We ran LAK with a full core hole on r2SCAN geometries on an O atom (neighbours Ga at 1.88 Å (which has 5 O), Ga at 1.89 Å (5 O), In at 2.21 Å (6 O)) in amorphous InGaZnO_x (In/Ga/Zn molar ratio 2/3/1) (defect-free, quenched sample 6, 1 eV broadening, energy scale calibrated to ZnO's measured peak) (remark: such values missed their lab check; a learned potential made the glass) and found that its onset of the O K-edge absorption (where the cross-section reaches 0.25 Mb) is 532.19 eV, its centroid of the O K-edge absorption (over 528 to 548 eV) is 538.66 eV, its peak energy of the O K-edge absorption (1st of 2 peaks) is 533.9 eV and its peak energy of the O K-edge absorption (2nd of 2 peaks) is 540.5 eV.
When a normal Si–O bond close to the interface of nitrided SiO2 on Si(001) (0.9 Å into the amorphous SiO2 from interface 1, total charge 0, reaction: among the atoms of Si-O + H2O, a step that breaks O-H and forms Si-O and O-H) is calculated with RPBE (remark: one path at one site in one model; a more direct path may be much lower; a higher saddle may be missing; not checked against measurements), the energy of the transition state relative to the neutral site alone and H2O in the gas is 2.46 eV.
When a Cl atom (bonded to Al, and to Ga of the surface; one of 2 alike) of intact adsorbed AlCl3 on clean GaN(10-10) surface (coverage 1.01 per nm²) is calculated with HSE06 ΔSCF on r2SCAN+rVV10 geometries (remark: its lab check passed, but had no case like this; at best metastable, as a reacted form is lower), the core-level Cl 2p3/2 binding energy (from the vacuum level of the adsorbate-free surface, calibrated to one measured line) is 203.96 eV.
We ran r2SCAN+rVV10 on Hf0.5Zr0.5O2 with the monoclinic P21/c structure and dual cation substitution by Y (3.12%) and P (3.12%) (stress-free, one quasi-random Hf15Zr15YPO64 cell) (remark: not checked against measurements) and found that its calculated band gap (counting any defect levels) is 4.28 eV.
When an O atom (bonded to 3 In and 1 Ga; 3.11 Å from the defect) at interstitial H (charge -1; as a hydroxyl; nearest metals In at 2.4 Å, In at 2.5 Å, In at 2.5 Å, In at 2.6 Å and Ga at 3.0 Å) in amorphous In-Ga oxide (In:Ga = 2:1) is calculated with r2SCAN (remark: such values missed their lab check; a learned potential made the glass; metals trap two of the electrons, and in HSE06 such forms are almost never as stable as charge +1; includes a lasting rearrangement of the glass), the quadrupole coupling C_Q of ¹⁷O is 4.12 MHz and the field-gradient asymmetry η is 0.32.
When the reaction N-Zr(NMe2)3* + N2H4 → N-Zr(NMe2)2(NHNH2)* + HNMe2 (co-reactant's ligand exchange; following N-H* + Zr(NMe2)4 → N-Zr(NMe2)3* + HNMe2; the grafted Zr is bonded to one NH and one NH2 of the surface) on β-Si3N4(0001) (NH2: 6.0/nm², NH: 6.0/nm²) (1.50 nm² cell) is calculated with transition-state theory on rev-vdW-DF2//r2SCAN+rVV10 (remark: r2SCAN+rVV10 missed its lab check on barriers), the log10 of the rate constant of crossing the barrier in s⁻¹ (from the adsorbed state, 100 °C) is 1.1, the log10 of the rate constant of crossing the barrier in s⁻¹ (from the adsorbed state, 200 °C) is 3.6, the log10 of the rate constant of crossing the barrier in s⁻¹ (from the adsorbed state, 300 °C) is 5.3 and the log10 of the rate constant of crossing the barrier in s⁻¹ (from the adsorbed state, 400 °C) is 6.4.
When OH adsorbed on Al-terminated D023-ZrAl3(110) is calculated with rev-vdW-DF2, the net Bader charge on the adsorbate is -0.94 e, the work function change on adsorption (one adsorbate per 1.47 nm²) is -0.20 eV and the highest harmonic wavenumber of the adsorbate is 3602 cm-1.
We ran LDA on a (110) BaTiO3/BaZrO3 perovskite SL (1 and 1 cation planes in turn, stress-free, space group P4mm, pseudocubic axes a ≤ b) (remark: not checked against measurements; the cell is polar, so this may be a frozen ferroelectric's response) and found that its ionic polarization from formal charges is 16.6 μC/cm².
When the reaction Hf(OCH3)* + 3 F* → Hf vacancy + HfF3(OCH3)(g) at a top Hf atom (originally bonded to 6 F; already out on the surface, 6.3 Å from its lattice site) on fluorinated monoclinic HfO2(-111), with 18.3 F per nm² (in a rebuilt form of the surface, 1.31 nm² cell) is calculated with rev-vdW-DF2//r2SCAN+rVV10 (remark: not checked against measurements; includes a rearrangement of the surface; the surface has many rebuilt forms, and lower ones may exist; the surface is metastable, as it has a lower form), the desorption energy of the etch product is 2.11 eV.
When a C atom (bonded to 2 O and C, and to Si of the surface) of intact adsorbed acetic acid on clean Si(111)-(2×2) adatom–rest-atom surface (coverage 0.65 per nm²) is calculated with r2SCAN on r2SCAN+rVV10 geometries (remark: the real surface's full reconstruction is left out; at best metastable, as a reacted form is lower; a bond of the surface opens), the Bader charge of C (ground state) is 0.48 e, the Bader charge of C (with the core hole, counting its charge) is -0.26 e and the adsorbate's gain of Bader electrons with the core hole (which overstates the charge transfer) is 0.42.
We ran PBEsol on HSE06 geometries on Ni on Ti's site in tetragonal SrTiO3 (I4/mcm) (charge -1, spin 1/2, about C1 symmetry, nucleus: O with 1 Ti at 1.84 Å, 1 Ni at 2.05 Å and 4 Sr at 2.66 to 2.76 Å, 2.05 Å from the atom with the most spin, mean of 2 alike) (remark: some of the distortion may be the host's own) and found that its isotropic ¹⁷O hyperfine coupling a is -63.6 MHz, its axial ¹⁷O hyperfine coupling b (A∥ = a + 2b) is -15.5 MHz, its quadrupole coupling eQVzz/h of ¹⁷O is -1.78 MHz and its net spin on the atom (in its Voronoi cell) is 0.096 electrons.
We ran r2SCAN on Mg substituting for Ni at the Σ3 (111)[1-10] symmetric tilt grain boundary in CsCl-type NiAl (7.04 solute atoms per nm²) (remark: the solute changed the boundary's structure) and found that its shortest Mg-Ni distance is 2.68 Å, its shortest Mg-Al distance is 2.71 Å, its Bader charge of the Mg solute is 1.58 e and its expansion normal to the boundary, relative to the clean one is 0.58 Å.
We ran r2SCAN+rVV10 on polar orthorhombic (Pca21) Hf0.5Zr0.5O2 with Sc on 9.38% of the cation sites and V on 9.38% of the cation sites (stress-free, one quasi-random Hf13Zr13Sc3V3O64 cell, lowest unconstrained path found for polarization reversal in 32 formula units) (remark: not checked against measurements) and found that its switching barrier is 12.9 meV per formula unit.
When the etch reaction LaCl3(s) + HNMe2(g) → LaCl2(NMe2)(g) + HCl(g) of LaCl3 bulk (P63/m) is calculated with r2SCAN+rVV10, the overall reaction energy per atom removed is 4.75 eV.
When thallium-doped Si3Ge (P-4m2) containing 3.8×10²⁰ cm⁻³ of substitutional Tl_Ge (3.12% of that sublattice) (ordered alloy, periodic array of neutral dopants, at the undoped r2SCAN lattice, no spin-orbit coupling) is calculated with TASK on r2SCAN geometries (remark: not checked against measurements), the shift of the valence band edge on doping (aligned at the host's cores) is 0.169 eV, the spectral weight kept by the valence band edge is 80 %, the share of the valence band edge on Tl is 7.7 %, the shift of the conduction band edge on doping (aligned at the host's cores) is 0.015 eV, the spectral weight kept by the conduction band edge is 99 % and the share of the conduction band edge on Tl is 1.4 %.
When CH2CH2I(ads) on CH2CHCH2-precovered Ir(111) with a CH2CHCH2 areal density of 2.9 × 10^14 cm⁻² (1.03 nm² cell) is calculated with RPBE//rev-vdW-DF2 (remark: the same calculation in rev-vdW-DF2 missed its lab check on clean surfaces; the layer rearranges into a higher form than its reference, and a lower one may exist), the formation energy (against CH4(g), HI(g) and H2(g)) is 3.19 eV and the change in adsorption energy from the clean surface (positive if weaker) is 1.40 eV.
We ran RPBE//rev-vdW-DF2 on the reaction Hf(MeCp)2(NH3)* → Hf(MeCp)2* + NH3* on Hf/N-terminated HfN(100) (remark: no saddle, as the path falls straight to the products; the top lies below the separated reactants or products) and found that its energy of the proposed path's top above the adsorbed reactant is -0.03 eV.
When a carbon antisite on the silicon site paired with fluorine replacing carbon (C_Si–F_C) in 4H-silicon carbide (4H polytype, charge +2, spin 1/2, on the hexagonal site of Si and the quasi-cubic site of C, about Cs symmetry, nucleus: C with 3 C at 1.56 to 1.57 Å, part of the defect and with the most spin) is calculated with r2SCAN on HSE06 geometries (remark: in a test radical the isotropic part was over 25% off the all-electron value), the isotropic ¹³C hyperfine coupling a is 153 MHz and the axial ¹³C hyperfine coupling b (A∥ = a + 2b) is 60.9 MHz.
We ran HSE06 on titanium replacing zinc paired with a missing zinc atom (Ti_Zn–v_Zn) in cubic zinc sulfide (in the lowest form on its migration path) (remark: a rival form or path lies close; not checked against measurements) and found that its relaxation volume (charge 0) is -0.5 Å³.
When P in place of one Si atom 0.4 Å below the Sc-terminated ScSi(010) surface (axes c < a < b) is calculated with RPBE on rescaled rev-vdW-DF2 geometries (remark: the same calculation in rev-vdW-DF2 missed its lab check on pure metals), the substitution energy (P taken from gaseous PH3 minus 3/2 H2, Si returned to solid Si) is -0.32 eV.
We ran PBEsol on rescaled r2SCAN geometries on bromine trapped by the titanium vacancy in hexagonal pentatitanium trisilicide (P63/mcm, #193) (the lowest of the inequivalent Ti sites, Br next to 5 Ti and 3 Si, including the vacancy's formation, Br taken from HBr with release of H2, removed Ti referred to the pure element) (remark: not checked against measurements) and found that its solution energy (without zero-point energy) is 2.56 eV and its solution energy (with zero-point energy from r2SCAN) is 2.57 eV.
We ran r2SCAN on a free-standing 0.61 nm diameter [100] nanowire of TaN (Fm-3m) (12 atoms per repeat, as Ta6N6) and found that its share of the bulk's bonds lost in the ideal cut (bonds of up to 2.64 Å) is 28 % and its share of undercoordinated atoms in the ideal cut is 100 %.
We ran HSE06 + transition-state theory with r2SCAN prefactors on an O vacancy in amorphous In-Ga oxide (In:Ga = 1:5) (180-atom sample no. 7) (remark: a learned potential made the glass; not checked against measurements) and found that its log10 of the defect's diffusivity in cm²/s (at 100 °C, Fermi level at the conduction band minimum, with trapping at charge 0) is -19.4 and its log10 of the defect's diffusivity in cm²/s (at 200 °C, Fermi level at the conduction band minimum, with trapping at charge 0) is -15.8.
When the band of the antisymmetric deformation of CH3 bonded to Al (2 modes per cell) at the reacting site before the step O-AlMe(OiPr)* + H2O → O-Al(OH)(OiPr)* + CH4 (earlier: AlMe2(OiPr) monomer binds at O-H and loses Me as CH4) on InGaZnO4 (amorphous, surface OH: 6.9 nm⁻²) (1.2 nm² cell) is calculated with r2SCAN+rVV10 (remark: not checked against measurements; one small patch, and a learned potential made the glass), the infrared intensity (per cell, field normal to the surface) is 0.0 km/mol.
We ran PBEsol at r2SCAN's lattice on fluorine replacing oxygen paired with nitrogen replacing oxygen (F_O–N_O) in anatase (titanium dioxide) (charge 0, Cs symmetry) and found that its mean distance from N to 3 Ti neighbours (for the defect's N) is 1.903 Å and its mean distance from F to 2 Ti neighbours (for the defect's F) is 2.062 Å.
When an S-decorated regular Si-Si bond near the Si4O5N2/Si(001) interface (1.0 Å into the Si from interface 1) is calculated with HSE06 (remark: one site in one model; not checked against measurements), the binding energy (positive if bound) relative to a free S atom (charge 0 before and after) is 3.53 eV, the binding energy (positive if bound) relative to a free S atom (Fermi level at the VBM of Si) is 3.53 eV, the binding energy (positive if bound) relative to a free S atom (Fermi level at mid-gap of Si) is 3.53 eV and the binding energy (positive if bound) relative to a free S atom (Fermi level at the CBM of Si) is 3.53 eV.
When a Zn atom (neighbours O at 1.98, 2.02, 2.04 and 2.25 Å; H at 1.85 Å; nearest metal In at 3.09 Å; 1.85 Å from the defect) at an O vacancy holding one H (charge -1; as H on metal; the missing O was bonded to 2 In and 1 Zn; nearest metals In at 1.7 Å, Zn at 1.8 Å, In at 2.6 Å, Zn at 2.8 Å and In at 3.0 Å) in amorphous In-Zn oxide (In:Zn = 1:5) is calculated with LAK ΔSCF on r2SCAN geometries (remark: not checked against measurements; a learned potential made the glass; it may ionize in a larger cell; metals trap two of the electrons, and in HSE06 such forms are almost never as stable as charge +1; without the cell's charged background, about 0.2 eV higher per unit of positive charge), the core-level Zn 2p binding-energy shift (relative to its element's mean in the defect-free film) is -0.28 eV.
We ran PBEsol on r2SCAN geometries on aluminum replacing titanium (Al_Ti) in orthorhombic titanium disilicide (Cmcm, #63) (rich limits set by the pure elements or spontaneous vacancies, ignoring other compounds) (remark: not checked against measurements) and found that its solution energy (Ti-rich, Al from bulk Al) is 3.67 eV and its solution energy (Si-rich, Al from bulk Al) is 1.65 eV.
When the reaction As-Se + NH3 → As-NH2 + H-Se of one molecule with one As-Se bond in As2Se3 (amorphous) (mean over 3 typical bonds) is calculated with rev-vdW-DF2 on r2SCAN+rVV10 geometries (remark: barely checked against measurements; a learned potential made the glass; probably about 0.2 eV too low, to judge by coupled cluster on molecules; at some sites the attacked bond doesn't fully break; a higher saddle may lie on the way; at some sites a higher saddle may lie on the way; at some sites it includes the molecule's move from another atom, where it may react more easily), the activation barrier (from the molecule's lowest state beside the bond) is 1.36 eV.
When a surface Mo atom (bonded to 10 Mo, and to C and Hf of the adsorbate; 0.1 Å above the adsorbate-free surface's top heavy atom) beside intact adsorbed Hf(MeCp)2Me(OMe) on bare Mo(110) (coverage 0.65 per nm²) is calculated with r2SCAN ΔSCF on r2SCAN+rVV10 geometries (remark: its lab check passed, but had no case like this; partly dissociated, with a bond stretched by over 18%; at best metastable, as a reacted form is lower), the core-level Mo 3d5/2 binding energy (from the Fermi level, calibrated to one measured line) is 227.71 eV, the core-level Mo 3d5/2 binding-energy shift (relative to the substrate's own line) is -0.19 eV, the initial-state part of the Mo 3d5/2 shift (relative to the substrate's own line) is -0.10 eV and the final-state (screening) part of the Mo 3d5/2 shift (relative to the substrate's own line) is -0.09 eV.
We ran optB88-vdW//rev-vdW-DF2 on the PF/Rh(100) adsorption system (remark: the same calculation in rev-vdW-DF2 missed its lab check) and found that its formation energy (against HF(g), PH3(g) and H2(g)) is -3.45 eV.
We ran LAK on a Mo(110)/monoclinic HfO2(010)/Mo(110) heterostructure with 5.6 added O atoms per nm² and Si replacing one Hf atom (10.6 Å from the electrode's outer plane at interface 2, in the monoclinic HfO2, at a site bonded to 7 O, 9.4×10¹³ per cm²) (remark: one site in one model) and found that its charge state at the electrode's Fermi level is 0.00 e, its number of Bader electrons that the electrode gains from the defect is 0.01 and its Bader charge of the Si atom is 3.32 e.